Computed values

Formula, Symmetry, Case, Method, Remark, Hafnium-177 hyperfine interaction tensor eigenvalue closest to zero [MHz], Principal component of A(¹⁷⁷Hf) with the second-largest magnitude [MHz], Largest-magnitude principal value of the ¹⁷⁷Hf hyperfine tensor [MHz]
HfO2, Pca21, "Ti on Hf's site, charge -2, spin 1, about C1 symmetry, nucleus: Hf with 7 O at 2.06 to 2.23 Å, 3.38 Å from the atom with the most spin", HSE06, hardly checked against measurements for such a metal; the electron may be partly the host's own; the isotropic part lacks core polarization, 3.21, 3.44, 3.66
ordered Hf0.5Zr0.5O2, "Pc, no. 7", "Al–N defect pair (Al_Zr–N_O), polar orthorhombic phase, Hf and Zr in alternate (001) planes, charge +3, spin 1/2, on the O site with 1 Hf and 2 Zr at a mean 2.11 Å, about C1 symmetry, nucleus: Hf with 7 O at 2.10 to 2.25 Å, 3.17 Å from the atom with the most spin", HSE06, the isotropic part lacks core polarization, 11.2, 11.4, 15.1